Simulation summary

rev-vdW-DF2 predicts that HBr on Si-terminated tetragonal WSi2(112) (remark: this method missed its lab check on binding energies) has a free energy of adsorption with harmonic vibrational contributions at 200 °C and 10 Pa of 0.71 eV, a free energy of adsorption with harmonic vibrational contributions at 300 °C and 10 Pa of 0.91 eV and a free energy of adsorption with harmonic vibrational contributions at 400 °C and 10 Pa of 1.11 eV.
RPBE//rev-vdW-DF2 gives Al(EtCp)Cl2 adsorbed on Al-terminated RuAl(100) (remark: the same calculation in rev-vdW-DF2 missed its lab check on binding energies) a free energy of adsorption with harmonic vibrational contributions at 200 °C and 10 Pa of 0.50 eV, a free energy of adsorption with harmonic vibrational contributions at 300 °C and 10 Pa of 0.81 eV and a free energy of adsorption with harmonic vibrational contributions at 400 °C and 10 Pa of 1.11 eV.